Simulation summary

| Crystal | Space group | Case | Theory | Remark | Electron effective mass [m_e] |
|---|---|---|---|---|---|
| GaSc3O6 | Ia-3 | carriers: electrons | HSE06 with spin-orbit coupling where it matters, over all directions | - | 0.47 |
| Al2MgO4 spinel | Fd-3m | - | r2SCAN, without spin-orbit coupling, over all directions | - | 0.40 |
| pyrochlore Er2Ge2O7 | - | - | HSE06 with spin-orbit coupling where it matters, over all directions | without spin-orbit coupling | 0.34 |
| geikielite (TiMgO3) | R-3 | - | HSE06 with spin-orbit coupling where it matters, over all directions | - | 4.27 |
| BaSb2O6 | P-31m | - | HSE06 with spin-orbit coupling where it matters, over all directions | - | 0.44 |
| TaGaSr2O6 | I4/m | - | HSE06 with spin-orbit coupling where it matters, over all directions | - | 1.58 |
| BaSrTi2O6 | I4mm | carriers: electrons | HSE06 with spin-orbit coupling where it matters, over all directions | - | 0.65 |
| Mo3Gd2O12 | C2/c | - | r2SCAN+U+rVV10, without spin-orbit coupling, over all directions | - | 2.83 |
| K2ZnTiO4 | Pca21 | - | r2SCAN meta-GGA | - | 0.64 |
| ordered Ge0.5Si0.5S2 | I222 | - | r2SCAN meta-GGA | - | 2.71 |
| chalcopyrite CdGeP2 | - | - | r2SCAN, over all directions | - | 0.11 |
| CuNd2KS4 | Cmcm | - | r2SCAN+rVV10, without spin-orbit coupling, over all directions | - | 0.64 |